Formula	Case	Method	Remark	Result
amorphous InGaZnO₄ with a low mass density of 5.24 g cm⁻³	O atom (bonded to 1 In, 1 Ga and 2 Zn; 3.08 Å from the defect) at interstitial H (charge +1; as a hydroxyl; nearest metals Ga at 2.5 Å, Zn at 2.7 Å, In at 2.9 Å, Ga at 3.0 Å and In at 3.0 Å)	LAK on r²SCAN geometries	such values missed their lab check; a learned potential made the glass; the sign means little, as η is near 1	¹⁷O C_Q -1.69 MHz
AlI₃ on hydroxylated α-cristobalite SiO₂(101) with 4.9 Q3 silanols per nm²	coverage 0.61 per nm², intact	ωB97M-V//r²SCAN+rVV10	the same calculation in r2SCAN+rVV10 missed its lab check; counts from the monomer, though the vapour can be largely dimers	adsorption energy E_ads (negative = exothermic) -1.73 eV
monoclinic HfO₂	substitutional manganese on the hafnium site (Mn_Hf), net spin 3 μB at charge 0 and 4 μB at charge -1	r²SCAN	such energies were too low in their lab check	vertical emission energy for radiative electron capture at charge state 0 1.58 eV; vertical electron photoionization energy of the defect in charge state -1 3.92 eV
F₂ on an a-Si₃N₄ slab with 4.3 NH₂ and 4.3 NH per nm²	coverage 0.86 per nm², reacted: split into 2 × F (on Si), 1 F-F bond opened	r²SCAN+rVV10	one small patch, and a learned potential made the glass; the surface is metastable, as it has a lower form	shortest interfacial F-Si bond, adsorbate F to substrate Si 1.61 Å